Computed values

CC(O)CHCO(a) → OCCHCO(a) + C(a) on the ruthenium (101̄1) surface was studied in harmonic transition-state theory on rev-vdW-DF2 (remark: this method missed its lab check on barriers), where its base-10 logarithm of the forward reaction rate constant in s⁻¹ at 200 °C equals 5.3, its base-10 logarithm of the forward reaction rate constant in s⁻¹ at 300 °C equals 6.9, its base-10 logarithm of the forward reaction rate constant in s⁻¹ at 400 °C equals 8.0 and its base-10 logarithm of the per-site reverse rate constant in s⁻¹ at 300 °C and unit coverages equals -1.0. Within harmonic transition-state theory on rev-vdW-DF2, the dissociation of adsorbed CH₂NH₂ into adsorbed CH₂NH and H on the Al/Rh-terminated RhAl(110) surface (remark: this method missed its lab check on barriers) is found to have a base-10 logarithm of the forward reaction rate constant in s⁻¹ at 200 °C of 4.7, a base-10 logarithm of the forward reaction rate constant in s⁻¹ at 300 °C of 6.2, a base-10 logarithm of the forward reaction rate constant in s⁻¹ at 400 °C of 7.2 and a base-10 logarithm of the per-site reverse rate constant in s⁻¹ at 300 °C and unit coverages of 4.3. Within harmonic transition-state theory on rev-vdW-DF2, CH₃O* dissociation to HCHO* and H* on the Mo/N termination of β-Mo₂N(001) (remark: this method missed its lab check on barriers) is found to have a base-10 logarithm of the forward reaction rate constant in s⁻¹ at 200 °C of 5.8, a base-10 logarithm of the forward reaction rate constant in s⁻¹ at 300 °C of 6.9, a base-10 logarithm of the forward reaction rate constant in s⁻¹ at 400 °C of 7.7 and a base-10 logarithm of the per-site reverse rate constant in s⁻¹ at 300 °C and unit coverages of 2.6. Within harmonic transition-state theory on RPBE//rev-vdW-DF2, Mo(CO)(NO)* → Mo(CO)* + NO* on Mo(110) (remark: the saddle has no imaginary mode on a rigid slab; an earlier saddle may be higher) is found to have a base-10 logarithm of the forward reaction rate constant in s⁻¹ at 200 °C of 5.2, a base-10 logarithm of the forward reaction rate constant in s⁻¹ at 300 °C of 6.5, a base-10 logarithm of the forward reaction rate constant in s⁻¹ at 400 °C of 7.4 and a base-10 logarithm of the per-site reverse rate constant in s⁻¹ at 300 °C and unit coverages of 10.0. the dissociation of adsorbed Al(C₂H₅)Cl into adsorbed Al(C₂H₅) and Cl on the Al/Sc-terminated Al₃Sc(111) surface was studied in harmonic transition-state theory on RPBE//rev-vdW-DF2, where its base-10 logarithm of the forward reaction rate constant in s⁻¹ at 200 °C equals 11.1, its base-10 logarithm of the forward reaction rate constant in s⁻¹ at 300 °C equals 11.4, its base-10 logarithm of the forward reaction rate constant in s⁻¹ at 400 °C equals 11.6 and its base-10 logarithm of the per-site reverse rate constant in s⁻¹ at 300 °C and unit coverages equals 11.8. Within harmonic transition-state theory on RPBE//rev-vdW-DF2, scission of AlCl2I* into AlClI* and Cl* on γ-TiAl(110) terminated by Al is found to have a base-10 logarithm of the forward reaction rate constant in s⁻¹ at 200 °C of 10.9, a base-10 logarithm of the forward reaction rate constant in s⁻¹ at 300 °C of 11.2, a base-10 logarithm of the forward reaction rate constant in s⁻¹ at 400 °C of 11.5, a base-10 logarithm of the per-site reverse rate constant in s⁻¹ at 300 °C and unit coverages of 11.3 and a log10 of the reactive sticking coefficient at 300 °C of 0.0. the reaction CCN* → CN* + C* on Ir(111) was studied in harmonic transition-state theory on rev-vdW-DF2 (remark: this method missed its lab check on barriers), where its base-10 logarithm of the forward reaction rate constant in s⁻¹ at 200 °C equals 0.3, its base-10 logarithm of the forward reaction rate constant in s⁻¹ at 300 °C equals 2.5, its base-10 logarithm of the forward reaction rate constant in s⁻¹ at 400 °C equals 4.0 and its base-10 logarithm of the per-site reverse rate constant in s⁻¹ at 300 °C and unit coverages equals 3.8. Within harmonic transition-state theory on RPBE//rev-vdW-DF2, SiHN(CH₃)₂_ads → SiN(CH₃)₂_ads + H_ads on silicon-terminated tetragonal WSi₂(112) (remark: the surface itself rearranges; the barrier may be too low, as DFT didn't follow the whole path) is found to have a base-10 logarithm of the forward reaction rate constant in s⁻¹ at 200 °C of 7.2, a base-10 logarithm of the forward reaction rate constant in s⁻¹ at 300 °C of 8.4 and a base-10 logarithm of the forward reaction rate constant in s⁻¹ at 400 °C of 9.2.